First-principles data

amorphous InGaZnO4 of low density (5.53 g/cm³), In atom (neighbours O at 2.10, 2.11, 2.11, 2.15 and 2.23 Å; nearest metal Zn at 3.03 Å; 5.03 Å from the defect) at an O vacancy (charge +1; the missing O was bonded to 3 In and 1 Ga; nearest metals In at 1.8 Å, Ga at 2.0 Å, In at 2.5 Å, In at 2.6 Å and Zn at 3.2 Å); r²SCAN (remark: not checked against measurements; a learned potential made the glass; this method's Ga and In couplings were 30 to 70% too small in two measured radicals; the isotropic part lacks core polarization; this form is never the stable one in HSE06); isotropic ¹¹⁵In hyperfine coupling: 157 MHz; principal ¹¹⁵In hyperfine value (smallest in size): 153 MHz; principal ¹¹⁵In hyperfine value (middle in size): 153 MHz; principal ¹¹⁵In hyperfine value (largest in size): 163 MHz